Calculated properties

amorphous phase of InGaZnO4 (270 K/ps quench), Zn atom (neighbours O at 1.97, 1.98, 2.07 and 2.10 Å; nearest metal Ga at 2.83 Å; 4.38 Å from the defect) at an O vacancy (charge +1; the missing O was bonded to 1 In, 1 Ga and 2 Zn; nearest metals Ga at 1.6 Å, Zn at 2.1 Å, In at 2.3 Å, Zn at 2.7 Å and Ga at 3.4 Å) by LAK on r2SCAN geometries (remark: a learned potential made the glass; the structure isn't a minimum in HSE06; this form is never the stable one in HSE06) => s-channel spin population in the atom's projector augmented-wave sphere 0.002 electrons, α minus β p-electron population in the atom's PAW sphere 0.000 electrons, net spin of d character in the atom's projector augmented-wave sphere 0.002 electrons